First-principles data

[r²SCAN+rVV10] Na adatom on free-standing graphene with a F-passivated six-atom pore (one ring missing), one F on each of the 6 rim atoms, at the top of the penetration barrier: d_⊥ from the sheet mid-plane = 0.00 angstrom, Bader effective charge of Na, positive for electron loss = 0.90 e, m_Hirshfeld(Na) = 0.00 μ_B, total magnetisation = 0 μ_B, closest Na–F distance = 2.04 angstrom, E_def(sheet) = 0.54 eV
[PBE0-D3(BJ)] gas-phase reaction BiPh3 + NH3 → BiPh2(NH2) + C6H6: absolute value of the TS imaginary frequency = 832 cm-1, r‡(N···H), breaking = 1.151 angstrom, r‡(Bi···C), breaking = 2.794 angstrom, C-H distance of the forming bond at the TS = 1.599 angstrom, Bi-N distance of the forming bond at the TS = 2.305 angstrom
[HSE06 + Boltzmann transport with a constant mean free path] Mo3Te4 (R-3), r2SCAN structure (remark: the same calculation in r2SCAN missed its lab check; its Fermi surface is small, so slight doping could change this greatly; this method found a gap on its coarse mesh, which may be false; the mean Hall coefficient's sign depends on the scattering that is assumed): low-field ordinary Hall constant at 295 K for a field applied along the a direction (positive if hole-like) = -58.6 ×10⁻¹⁰ m³/C, low-field ordinary Hall coeff. (295 K, B ∥ c, n-type negative) = 100 ×10⁻¹⁰ m³/C, orientationally averaged weak-field ordinary Hall coefficient at 295 K = -5.62 ×10⁻¹⁰ m³/C
[r²SCAN] amorphous mixed oxide of indium, gallium and zinc in the atomic proportions 4:2:3, In atom (bonded to 5 O; 3.90 Å from the defect) at an O vacancy holding two H (charge 0; as two H on metals; the missing O was bonded to 3 In and 1 Zn; nearest metals Zn at 2.1 Å, In at 2.2 Å, In at 2.3 Å, In at 2.5 Å and Zn at 3.1 Å) (remark: not checked against measurements; a learned potential made the glass; with the core hole its sign may differ): In 1s binding energy shift in the initial-state approximation, relative to the In mean in the pristine film = -0.01 eV, ΔE_B(In 1s, initial state) with respect to the same site in the defect-free cell = 0.03 eV
[r²SCAN+rVV10] amorphous silicon oxycarbide with 9% C and no H (modelled as Si42C10O64), one HCl molecule (remark: not checked against measurements; the glass is a bond-switching model; for the intact gas, which may also react with the glass): energy of solution at the energetically preferred site (w.r.t. the free gas, negative means bound, median of 5 model cells) = -0.49 eV, solution energy E_sol including ZPE at the lowest-energy site (vs. the free gas, negative = bound, median of 5 cells) = -0.45 eV
[PBEsol] amorphous SiO2 surface with 4.1 OH groups per nm², band of the O-H stretch of OH bonded to Si (2 modes per cell) at the reacting site before the step O-H* + Si2Cl6 → O-Si(SiCl3)Cl2* + HCl (SiCl3 = trichlorosilyl), computational cell 1.5 nm² in area (remark: not checked against measurements; one small patch, and a learned potential made the glass; rough, from few k-points): IR band intensity per simulation cell (sum over both field directions parallel to the surface) = 160 km/mol
[r²SCAN+rVV10] single Co atom on freestanding 1H-WSe2 monolayer with two adjacent Se column vacancies (four Se atoms missing) (remark: this method missed its lab check): E_b at the lowest-energy site, relative to the free atom (positive = bound) = 4.07 eV, transition-state energy for penetration relative to the free atom = -3.25 eV, adsorption energy at the most stable site relative to bulk Co, negative if more stable than the bulk = 0.82 eV, E_TS for penetration vs. bulk Co = 1.65 eV, most favourable site energy, adatom on the perfect sheet taken as zero = -2.36 eV, transition-state energy for passing through the sheet, relative to an adatom on the pristine sheet = -1.53 eV
[PBEsol] 5-atom rhodium nucleus on clean θ-TaN(0001) (Ta-terminated), putative global minimum, unreacted with the surface (remark: the same calculation in r2SCAN+rVV10 missed its lab check; a larger cell may hold a lower, longer shape): E_b = [n E_adatom/slab − E_cluster/slab − (n − 1) E_slab]/n = -0.02 eV, binding energy of one atom to the rest of the adsorbed cluster, relative to an isolated adatom (positive if bound) = 0.01 eV, formation energy per atom relative to the bulk metal = -0.83 eV, cohesive energy per atom of the adsorbed cluster, including its bonding to the surface, vs. free atoms (positive = bound) = 7.51 eV, reaction energy for dissociation into adsorbed fragments of 3 and 2 atoms = 0.06 eV
[rev-vdW-DF2] (111)-oriented silicon with hydrogen surface termination outside the reaction site, band of the symmetric Si-Cl stretch of Cl bonded to Si (mixed with the Si-Si stretch of SiH bonded to two Cl and Si; one mode per cell) at the reacting site after the step SiH2Cl2(g) → SiHCl2* + H* (at two neighbouring top atoms (bare Si and bare Si)), computational cell 1.2 nm² in area (remark: not checked against measurements; the product may have lower forms): IR intensity per cell from the dynamic dipole normal to the surface = 19 km/mol
[transition-state theory on ωB97M-V//r²SCAN+rVV10] a-MoO3 with 4.1 OH/nm² (Mo native oxide model), reaction RuO4 → RuO4 (which only trades O with the surface, and is left with no bond to it), 1.46 nm² supercell, gas pressure 10 Pa (remark: r2SCAN+rVV10 missed its lab check on sticking probabilities; a product has no bond to the surface, and might desorb; an upper limit; from a constrained structure, not a true saddle; one patch of a glass that a learned potential made; the product can fall back, so it assumes a further step that takes 1 s; with estimated vibrations): log10 of the net turnover frequency in s⁻¹ at 150 °C, neglecting competing reactions = -11.0, log10 of the net turnover frequency in s⁻¹ at 250 °C, neglecting competing reactions = -8.6, log10 of the net turnover frequency in s⁻¹ at 350 °C, neglecting competing reactions = -8.1, log10 of the net turnover frequency in s⁻¹ at 450 °C, neglecting competing reactions = -8.5
[PBEsol on r²SCAN+rVV10 geometries] anatase TiO2 with 7 Ge for Ti in 8 formula units, one quasi-random cell, stress-free, space group P-42m, the ideal anatase cell's axes a ≤ b (remark: not checked against measurements): average Born effective charge of Ge along the a axis = 4.33 e, mean Born charge of germanium in the b direction = 4.33 e, mean germanium Born dynamical charge along c = 4.08 e, average Born effective charge of Ti along the a axis = 5.06 e, mean Born charge of titanium in the b direction = 5.06 e, mean titanium Born dynamical charge along c = 4.47 e
[rev-vdW-DF2] MoF* + H* → Mo* + HF* on Mo3Si (110), Si-terminated surface (remark: the saddle is only one stage's, and another may be higher; DFT didn't follow the whole path): d(Mo–F) at the transition state for the bond being cleaved = 2.16 angstrom, length of the forming F-H bond in the transition state = 1.21 angstrom, transition-state imaginary-mode wavenumber with immobile slab atoms, sign dropped = 1062 cm-1, net atomic Bader charges summed over the adsorbate in the transition state = 0.07 e, zero-point energy contribution to the forward activation barrier = -0.08 eV
[PBEsol ΔSCF on r²SCAN+rVV10 geometries] (0001)-oriented β-Si3N4 with surface concentrations of 6.0 × 10¹⁴ NH2/cm² and 6.0 × 10¹⁴ NH/cm², C atom (in C4H11NSi; bonded to 2 H, N and C) of the adsorbed product of the step N-SiH2(NEt2)* + H → N-SiH2(NEtCHMe)* + H2 (earlier: SiH2(NEt2)2 binds at N-H and loses NEt2 as HNEt2), adsorbed at a surface density of 0.67 × 10¹⁴ per cm² (remark: its lab check passed, but had no case like this; the product may have lower forms): E_B(C 1s) (adsorbate-free surface E_vac = 0, calibrated to one experimental line) = 290.06 eV
[r²SCAN+rVV10//rev-vdW-DF2] atomic Ni adsorbed on Ni/Si-terminated NiSi(111), slab area 1.16 × 10⁻¹⁴ cm² per cell (remark: not checked against measurements; lies above a mixture of thinner and denser layers in rev-vdW-DF2; may be far too high, as forms that rebuild the surface were set aside): mean formation energy per adsorbate under Ni-rich conditions (μ_Ni of the bulk solid) at 10.4 nm⁻² = -0.07 eV
[HSE06 on r²SCAN+rVV10 geometries] P21/c ZrO2 co-doped with 3.12% Y and 3.12% Sc on the cation sublattice, charge-compensated by vacancies on 1.56% of O sites, zero stress, one Zr30YScO63 special quasirandom structure (SQS) (remark: not checked against measurements): calculated band gap (counting any defect levels) = 5.10 eV
[CCSD(T)//ωB97X-D3(BJ)] reaction PH(OH)(g) + e⁻ → P(OH)⁺(g) + H⁻(g) + e⁻ (remark: not checked against measurements): E_th (thermochemical, 0 K) = 10.82 eV
[r²SCAN-D4//ωB97X-D3(BJ)] gas-phase dissociative electron attachment e⁻ + ZnH(hmds) → ZnH⁻ + hmds, hmds: bis(trimethylsilyl)amido (remark: not checked against measurements): E_th (thermochemical, 0 K) = 3.10 eV
[r²SCAN] amorphous Ga-Zn-O with Ga:Zn = 1:2, O atom (bonded to 2 Ga and 2 Zn at 1.89 to 2.45 Å), quenched sample no. 1, free of defects (remark: such values missed their lab check; a learned potential made the glass): ¹⁷O quadrupolar coupling constant C_Q = 4.31 MHz, EFG asymmetry parameter η = 0.23
[ωB97M(2)//PBE0-D3(BJ)] the gas-phase reaction Nb(OMe)5 + H2O → Nb(OH)(OMe)4 + MeOH (remark: not checked against measurements): ΔH(298 K) of reaction = 7.1 kJ/mol
[HSE06 (partly with r²SCAN force constants) + T-matrix and Boltzmann transport] 4H-SiC (P63mc), Hf on C's site, 4H polytype, hexagonal (h) C site, neutral, Hf relaxed off the site, like an interstitial beside a vacancy, 1e20 defects/cm³ (remark: the same calculation in r2SCAN missed its lab check; from a small supercell, whose images affect the defect strongly): average phonon-defect relaxation rate 1/τ at 2 THz, mass mismatch only = 3.9 ns⁻¹, average phonon-defect relaxation rate 1/τ at 3 THz, mass mismatch only = 46 ns⁻¹, average phonon-defect relaxation rate 1/τ at 4 THz, mass mismatch only = 610 ns⁻¹, average phonon-defect relaxation rate 1/τ at 6 THz, mass mismatch only = 140 ns⁻¹, average phonon-defect relaxation rate 1/τ at 8 THz, mass mismatch only = 65 ns⁻¹, average phonon-defect relaxation rate 1/τ at 12 THz, mass mismatch only = 79 ns⁻¹
[r²SCAN+rVV10 on rev-vdW-DF2 geometries] one Ni atom on free-standing pristine monolayer 1H-TaS2 (remark: not checked against measurements; assumes that the spin changes freely; noisy, as this method makes the sheet falsely magnetic): energy barrier for passing through the monolayer from the landing site = 2.83 eV
[r²SCAN] interstitial Fe in amorphous SiO2, charge state q = +3, lowest-energy site per supercell, averaged over supercells (remark: this method missed its lab check; a learned potential made the glass): nearest-neighbor distance of Fe = 1.86 angstrom
[r²SCAN] polar orthorhombic (Pca21) HfO2, (011) film at +3% biaxial strain, single domain, axis 1 the long one and 3 along the polarization as counted from fluorite (remark: not checked against measurements): C44 = 88 GPa, C55 = 40 GPa, C66 = 104 GPa
[r²SCAN] wurtzite-type Al0.75Sc0.25N with indium substituted on 12.5% of the cation sites, zero stress, one Al30Sc12In6N48 special quasirandom structure (SQS) (remark: the same calculation in r2SCAN+rVV10 missed its lab check): k_t² = 12.5 %